Cu2NiBr8 (P-1) was studied in r2SCAN+U+rVV10, where its electron mass within layers equals 5.5 m_e, its electron density of states mass equals 8.6 m_e, its effective density of conduction states at 300 K equals 6.3e+20 per cm³, its distance to the next conduction band of its spin equals 0.02 eV, its hole mass equals 3.1 m_e and its hole mass within layers equals 2.2 m_e.